* CCHCHCHC* dissociation into CHCHC* and CHC* on Ru(0001): r²SCAN+rVV10//rev-vdW-DF2 (remark: not checked against measurements) reaction energy (each species adsorbed separately) 0.53 eV
* reaction Mo(PhEt)2* → Mo(cyclo[C(CHCH3)CHCHCHCHCH])(PhEt)* + H* on Mo(110) precovered with 9.1 O per nm², 1.75 nm² cell, PhEt: ethylbenzene: optB88-vdW//rev-vdW-DF2 (remark: this method puts whole depositions too far uphill; includes a transfer of charge that depends on the cell, and is probably overstated) reaction energy (each species adsorbed separately) -1.24 eV
* clean AlN (10-10) facet, reaction Sc (adatom) + Al (top layer) → Sc (top layer) + Al (adatom) (an adatom's exchange into the top layer), 1.23 nm² cell: RPBE//r²SCAN+rVV10 (remark: not checked against measurements) reaction energy -0.34 eV, reaction energy (to the product, at the best site found) -0.43 eV
* the reaction MoCl* + H* → Mo* + HCl* on Si-terminated Mo5Si3(110): optB88-vdW//rev-vdW-DF2 (remark: this method puts whole depositions too far uphill) reaction energy (each species adsorbed separately) 2.52 eV
* the reaction SiH2SiH2* → 2 SiH2* on Si-terminated tetragonal WSi2(112): RPBE//rev-vdW-DF2 (remark: not checked against measurements) reaction energy (each species adsorbed separately) 0.09 eV
* step with initial state cyclo[C(CH2CH3)(O)CHCHCHCH]* and final state CH3CH2C(O)CHCHCHCH* on Co (0001): optB88-vdW//rev-vdW-DF2 (remark: not checked against measurements) reaction energy (each species adsorbed separately) -0.19 eV
* amorphous WO3, OH coverage 4.1 nm⁻² (native WOx model), reaction O-H* + MoOCl4 → O-MoOCl3* + HCl, 1.46 nm² cell: optB88-vdW//r²SCAN+rVV10 (remark: not checked against measurements; one patch of a glass that a learned potential made) reaction energy (from the separated reactants to the adsorbed products) -0.64 eV, reaction energy (from the separated reactants to the separated products) -0.45 eV, desorption energy of the gaseous product 0.19 eV
* dissociation of adsorbed CH2CHC into CHCHC* and H* on Si-terminated Mo3Si(110): rev-vdW-DF2 (remark: not checked against measurements) reaction energy (each species adsorbed separately) 0.12 eV
* reaction Al(C2H5)(Cp)* → Al(Cp)* + C2H5* on Al-terminated θ-CuAl2(001): r²SCAN+rVV10//rev-vdW-DF2 (remark: this method puts whole depositions too far uphill; a bond is so stretched that an adsorbate may be little more than its pieces) reaction energy (each species adsorbed separately) 0.01 eV
* otherwise clean silicon (001) surface with (2×1) terraces separated by rebonded SB steps, reaction CH3* + H* → CH4(g) (recombinative desorption) at the two atoms of the upper terrace's last dimer (Ge-CH3 and Ge-H), 4.73 nm² cell: RPBE//r²SCAN+rVV10 (remark: not checked against measurements; a structure isn't fully relaxed; other bonds change too; the steps were kept buckled, though a level form with spins is lower in some methods; the surface rearranged as it relaxed) reaction energy (to the separated products) 0.31 eV, reaction energy (to the adsorbed products, before desorption) 0.38 eV, desorption energy of the gaseous product -0.07 eV
* dissociation of adsorbed OH into adsorbed H and O on N/Ti-terminated TiN(100): r²SCAN+rVV10//rev-vdW-DF2 (remark: not checked against measurements) reaction energy (each species adsorbed separately) 0.41 eV
* α-cristobalite SiO2(101) with 4.9 single silanols per nm², etch step (*O)2SnF2 + H2O(g) → (*O)SnF2(OH) + *OH (H2O breaking the Sn-O back bond; once the site has reacted with 1 HF; Sn in place of the reacting Si atom; the site also has a dative bond to *OH), 1.63 nm² cell: r²SCAN+rVV10 (remark: not checked against measurements; other bonds change too) reaction energy (from the separated reactants to the product, at the best site found) -0.54 eV
* transformation of surface-bound Mo(NH2)Br4 into surface-bound Mo(HBr)(NH)Br3 on the Mo/N-terminated (001) facet of β-phase Mo2N: rev-vdW-DF2 (remark: this method puts whole depositions too far uphill) reaction energy (each species adsorbed separately) 1.43 eV
* elementary step Ti(CH2)* → Ti* + CH2* on the Al-terminated Al3Ti(110) slab: rev-vdW-DF2 (remark: this method puts whole depositions too far uphill; the program warned about an electronic state) reaction energy (each species adsorbed separately) 0.60 eV
* *CH3Cl → *CH3 + *Cl over Rh(211): r²SCAN+rVV10//rev-vdW-DF2 (remark: not checked against measurements; the slab's lower magnetic state isn't used) reaction energy (each species adsorbed separately) -1.73 eV
* phosphosilicate glass with one P to eight Si (modelled as Si32P4O74), reaction Si-O + NH3 → Si-NH2 + H-O of one molecule with one Si-O bond, at one 1.62 Å bond picked as typical, with the attacked Si bonded to 4 O, and the leaving O to 2 Si at an angle of 131° to the bond: PBE0-D3(BJ) on r²SCAN+rVV10 geometries (remark: the same calculation in r2SCAN+rVV10 missed its lab check on reaction energies; the glass is a bond-switching model) reaction energy (from the free gas and the empty glass, negative if favourable) 0.96 eV
* the reaction HCOOH* → COOH* + H* on Ir(111) precovered with 11.6 F per nm², 1.03 nm² cell: RPBE//rev-vdW-DF2 (remark: not checked against measurements) reaction energy (each species adsorbed separately) -0.02 eV
* the reaction SiF2N(CH3)2* → N(CH3)2* + SiF2* on Ni/Si-terminated NiSi(111): RPBE//rev-vdW-DF2 (remark: not checked against measurements) reaction energy (each species adsorbed separately) -0.02 eV
* reaction Co(iPr-amd)* → Co(CH3CH(CH3)NC(CH2)NCH(CH3)CH3)* + H* on Si-terminated CoSi2(111), iPr-amd: N,N'-diisopropylacetamidinate: r²SCAN+rVV10//rev-vdW-DF2 (remark: this method puts whole depositions too far uphill) reaction energy (each species adsorbed separately) 0.34 eV
* silicon-rich a-SiN:H ([H] = 13 at.%, cell composition Si52N56H16), reaction Si-Si + HF → Si-F + H-Si of one molecule with one Si-Si bond, lowest found in a search over such bonds: r²SCAN on r²SCAN+rVV10 geometries (remark: the same calculation in r2SCAN+rVV10 missed its lab check on reaction energies; the glass is a bond-switching model) reaction energy (from the free gas and the empty glass, negative if favourable) -1.63 eV
* H-terminated Si(111) (one H per surface Si atom), etch step (*Si)Si(OH)3 + H2O(g) → *SiH + Si(OH)4(g) (H2O breaking the last Si-Si back bond; once the site has reacted with 2 H2O), 1.15 nm² cell: HSE06-D3(BJ)//r²SCAN+rVV10 (remark: not checked against measurements; may include the relief of strain in an etched pit) reaction energy (from the separated reactants to the separated products) -1.22 eV, reaction energy (from the separated reactants to the adsorbed products, before desorption) -1.71 eV, desorption energy of the gaseous product 0.50 eV
* dissociation of CH3CH2CH* into CH3CH2C* and H* on N-terminated ε-TaN(10-11): rev-vdW-DF2 (remark: not checked against measurements) reaction energy (each species adsorbed separately) -0.72 eV
* splitting of chemisorbed SiClI3 into adsorbed SiClI2 and an iodine adatom on Si-terminated MoSi2(112) with the tetragonal structure: r²SCAN+rVV10//rev-vdW-DF2 (remark: not checked against measurements; an adsorbate has partly split) reaction energy (each species adsorbed separately) -0.62 eV
* W (110), bare, reaction HfCl4 → HfCl3* + Cl* at a full inhibitor layer of iodoethane (bound by EtI → C2H4* + I* + ½ H2; 2.7 per nm²), less one molecule per cell,, 1.48 nm² cell: optB88-vdW//r²SCAN+rVV10 (remark: not checked against measurements; the inhibitors move aside, over an unknown barrier; the reference layer relaxed to a lower form) reaction energy (from the separated reactants to the adsorbed products) -1.87 eV
* reaction Rh(Me-amd)(CO)2* → Rh(Me-amd)(CO)* + CO* on Al/Rh-terminated RhAl(110), Me-amd: N,N'-dimethylacetamidinate: r²SCAN+rVV10//rev-vdW-DF2 (remark: this method puts whole depositions too far uphill) reaction energy (each species adsorbed separately) -0.80 eV
* *C2H6 → *C2H5 + *H over Ni(111): RPBE//rev-vdW-DF2 (remark: not checked against measurements) reaction energy (each species adsorbed separately) 0.59 eV
* amorphous HfO2 with 6.7 OH/nm², reaction O-H* + Mo(C6H6)2 → O-Mo(C6H6)(C6H6·H)*, 1.19 nm² cell: ωB97M-V//r²SCAN+rVV10 (remark: not checked against measurements; a structure isn't fully relaxed; one patch of a glass that a learned potential made) reaction energy (from the separated reactants to the adsorbed products) 0.10 eV
* hydroxylated monoclinic ZrO2(-111), with 4.5 bridging OH per nm², reaction O-H* + Hf(NMe2)4 → O-Hf(NMe2)3* + HNMe2 (Hf(NMe2)4 = tetrakis(dimethylamido)hafnium) at a full inhibitor layer of butanal (bound by butanal + H* → C4H9O*; 3.0 per nm²), 1.33 nm² cell: r²SCAN+rVV10 (remark: not checked against measurements) reaction energy (from the separated reactants to the adsorbed products) -1.15 eV
* porous OSG (SiCOH) with CH3/Si = 2/3 (Si27C18O45H54 cell), reaction Si-CH3 + HCl → Si-Cl + CH4 of one molecule with one Si-CH3 bond, at one 1.84 Å bond picked for a low transition state, with the attacked Si bonded to O at 1.61, O at 1.63, O at 1.63 and C at 1.84 Å, and the leaving C to 3 H and 1 Si at angles of 111°, 111° and 112° to the bond: r²SCAN on r²SCAN+rVV10 geometries (remark: the same calculation in r2SCAN+rVV10 missed its lab check on reaction energies; the glass is a bond-switching model) reaction energy (from the free gas and the empty glass, with the by-product removed to the gas, negative if favourable) -1.10 eV
* CH3NH2 dissociation into CH3 and NH2 on the Ni-terminated (100) surface of δ-Ni2Si (lattice axes b < a < c): r²SCAN+rVV10//rev-vdW-DF2 (remark: not checked against measurements) reaction energy (each species adsorbed separately) -0.30 eV
* the reaction Ru(C6H6)(chd)* → Ru(cyclo[CCHCHCHCHCH])(chd)* + H* on Al-terminated RuAl(100), chd: 1,3-cyclohexadiene: rev-vdW-DF2 (remark: this method puts whole depositions too far uphill) reaction energy (each species adsorbed separately) -2.05 eV
* elementary step *Al(CH3CH(CH2)CH3) + *H → *Al + *CH3CH(CH3)CH3 on the Al/Ir termination of IrAl(110): r²SCAN+rVV10//rev-vdW-DF2 (remark: this method puts whole depositions too far uphill) reaction energy (each species adsorbed separately) 0.77 eV